According to RPBE on r²SCAN geometries, an Au-for-Al substitution in Ti₂AlC [P6₃/mmc] (remark: not checked against measurements) has a solution energy (against bulk Au and bulk Al) of 0.30 eV.
At the r2SCAN level, an interstitial Ir atom in hydrogenated amorphous carbon (a-C:H) containing 36 at.% H (charge -1, Fermi level at mid-gap, mean over cells' lowest sites) (remark: not checked against measurements; the glass is a bond-switching model; charge or spin leaves the guest in some cells) shows a solution energy (against bulk Ir) of 2.25 eV and a solution energy (against a free Ir atom) of -4.85 eV.
According to HSE06 on r²SCAN geometries, an extra Sn atom in amorphous ZrO2 (charge +2, Fermi level at mid-gap, mean over cells' lowest sites) (remark: not checked against measurements; a learned potential made the glass) has a solution energy (against a free Sn atom) of -3.20 eV.
At the RPBE on rescaled r²SCAN geometries level, Cl bound to the N vacancy in TaN [P-6m2] (Cl next to 6 Ta and 8 N, including the vacancy's formation, Cl taken from Cl2 gas, removed N referred to the pure element) (remark: not checked against measurements) shows a solution energy (without zero-point energy) of 5.47 eV and a solution energy (with zero-point energy from r2SCAN) of 5.54 eV.
At the r2SCAN level, a Fe-for-Mo substitution in Mo₃Si [Pm-3n] (rich limits set by the pure elements or spontaneous vacancies, ignoring other compounds) (remark: not checked against measurements) shows a solution energy (Mo-rich, Fe from bulk Fe) of 1.07 eV and a solution energy (Si-rich, Fe from bulk Fe) of 0.63 eV.
At the r2SCAN level, a Cr-for-W substitution in WC [P-6m2] (rich limits set by the pure elements or spontaneous vacancies, ignoring other compounds) (remark: not checked against measurements) shows a solution energy (W-rich, Cr from bulk Cr) of 1.04 eV and a solution energy (C-rich, Cr from bulk Cr) of 0.58 eV.
According to PBEsol on r²SCAN geometries, an Ag-for-Si substitution in Ni₂Si [Pnma] (remark: not checked against measurements) has a solution energy (against bulk Ag and bulk Si) of 2.59 eV.
At the r2SCAN level, an Ir-for-Si substitution in MoSi₂ [I4/mmm] (rich limits set by the pure elements or spontaneous vacancies, ignoring other compounds) (remark: not checked against measurements; may not be converged with the cell's size) shows a solution energy (Mo-rich, Ir from bulk Ir) of 2.48 eV and a solution energy (Si-rich, Ir from bulk Ir) of 3.18 eV.